Simulation summary

RPBE gives vacant O site near the junction of HfSiO$_{4}$ with the (001) surface of Si (2.7 Å into the amorphous HfSiO4 from interface 1, the upper (001) face of Si against HfSiO4, total charge 0, reaction: the O vacancy + H2 → 2 H on its cations) (remark: one path at one site in one model; not checked against measurements) a forward barrier of 0.74 eV.

HSE06 predicts that a Ge dangling bond (backed by two O and one Ge) near the interface of GeO2 on Ge(001) (model 2) (1.1 Å into the amorphous GeO2 from interface 1, total charge 0, reaction: Ge-H → H in one of that atom's back bonds) (remark: one path at one site in one model; the bonds that change differ from those named; not checked against measurements) has a forward barrier of 1.82 eV, a reverse barrier of 1.04 eV and a reaction energy (final less initial state) of 0.79 eV.